First-principles data

Calculations on an extra Co atom in amorphous Al3O3N (charge +1, mean over cells) with r2SCAN (remark: a learned potential made the glass) yield a Bader charge on the cobalt (Co) atom at the migration transition state of 0.56 e, a transition-state total magnetic moment for migration of 2 μ_B, a distance from Co to its nearest atom at the transition state of migration of 1.85 angstrom and a strain energy of the glass at the transition state of migration of 2.31 eV.